## bare bixbyite Y2O3(111), reaction Y(HCOO)2* + HCOOH(g) → Y(HCOO)3* + H* (on O) at a top Y atom (originally bonded to 5 O), 1.94 nm² cell
RPBE//r2SCAN+rVV10 results
remark: not checked against measurements; a state may be metastable
reaction energy of the ligand's uptake: -0.75 eV